Hf$_{4}$InGaC$_{2}$ (space group C2/m) by PBEsol -> calculated band gap 0.00 eV
BaAg$_{2}$VSe$_{4}$ (space group I222) by mBEEF -> calculated band gap 0.00 eV
Pt$_{2}$Pd$_{8}$MgInGe$_{2}$ (space group I4/mmm) by LDA -> calculated band gap 0.00 eV
Pd2Ni (space group Immm) by WC -> calculated band gap 0.00 eV
TaPd3 (space group P21/m), (001) surface, 9.0 Å film by HSE06 -> calculated band gap 0.00 eV
Ag3I2ClBr6 (space group C2/m) by WC -> calculated band gap 0.27 eV
In$_{5}$S$_{7}$ (space group C2/m), (1 1 0)-oriented surface, t$_{film}$ = 7.2 Å by HSE06 -> calculated band gap 0.34 eV
Ruddlesden-Popper Ba2ZrO4 (space group I4/mmm) by r2SCAN+D3(BJ)-ATM -> calculated band gap 3.63 eV
IrCo$_{7}$Ni$_{2}$ (space group C2/m), (1 1 0)-oriented surface, t$_{film}$ = 9.8 Å by HSE06 -> calculated band gap 0.00 eV
ZrGe (space group Pnma) by optB86b-vdW -> calculated band gap 0.00 eV; vs lab value: band gap = 0 eV (metallic, no gap)
HfTi$_{2}$MoN$_{4}$ (space group P-3m1) by HSE06 -> calculated band gap 0.00 eV
PbSn$_{2}$CdTe$_{4}$ (space group Pmmm) by HSE06 -> calculated band gap 0.00 eV
RuRh$_{5}$Al$_{6}$ (space group Immm), (0 0 1)-oriented surface, t$_{film}$ = 6.3 Å by HSE03 -> calculated band gap 0.00 eV
FeAuSb$_{4}$ (space group P2$_{1}$/c), (0 1 0)-oriented surface, t$_{film}$ = 12.8 Å by PBEsol -> calculated band gap 0.00 eV
La$_{2}$Y$_{2}$Hf$_{3}$ (space group Amm2) by HSE06 -> calculated band gap 0.00 eV
Li$_{3}$LaAs$_{2}$ (space group P-3m1), (10-10)-oriented surface, t$_{film}$ = 11.2 Å by HSE12s -> calculated band gap 0.72 eV
Hg$_{2}$ZnS$_{3}$ (space group Cmc2$_{1}$) by HSEsol -> calculated band gap 1.14 eV
CsO3Cl (space group R3m) by PBEsol -> calculated band gap 5.23 eV
Sc$_{2}$CrC$_{2}$ (space group C2/m) by HSE06 -> calculated band gap 0.00 eV
TiNb$_{2}$Mo$_{4}$Ag (space group C2/m) by HSE06 -> calculated band gap 0.00 eV
AgCdInS$_{3}$ (space group Cm), (0 1 0)-oriented surface, t$_{film}$ = 6.1 Å by HSE06 -> calculated band gap 2.24 eV
Hf3RuZn2 (space group P4/mmm), (110) surface, 6.9 Å film by HSE06 -> calculated band gap 0.00 eV
Ca$_{2}$Au$_{2}$Zn (space group P4/mbm), (1 0 0)-oriented surface, t$_{film}$ = 7.3 Å by HSE06 -> calculated band gap 0.00 eV
La$_{2}$OS$_{2}$ (space group Cmc2$_{1}$), (0 1 0)-oriented surface, t$_{film}$ = 15.3 Å by HSE06 -> calculated band gap 2.91 eV
Nb$_{2}$Cu, (101)-cut slab, ~8 Å thick by PBEsol -> calculated band gap 0.00 eV
MgTl$_{2}$SiTe$_{4}$ (space group I-42m) by HSE06 -> calculated band gap 1.16 eV
RbWCl6 (space group R-3m), (11-20) surface, 14.2 Å film by PBEsol -> calculated band gap 0.00 eV
beta-CsBiS$_{2}$, (0 0 1)-oriented surface, t$_{film}$ = 10.8 Å by HSE06 -> calculated band gap 2.61 eV; vs lab value: bulk CsBiS2 (β, CsSbS2 type, P21/c): band gap = 1.43 eV
YSi2 (space group P6/mmm) by HISS -> calculated band gap 0.00 eV; vs lab value: YSi2 (phase not stated): band gap = 0 eV (metallic, no gap)
Pb$_{3}$S$_{2}$Br$_{2}$, (001)-cut slab, thickness ≈ 8 Å, indices referred to the ordered cell, I substituted for the outermost Br by HSE06 -> calculated band gap 2.34 eV
Mg$_{2}$Hf$_{2}$Ti (space group I4/mmm), (1 1 0)-oriented surface, t$_{film}$ = 4.2 Å by HSE06 -> calculated band gap 0.00 eV
La2Ag4AlCdIn2 (space group P4mm) by HSE06 -> calculated band gap 0.00 eV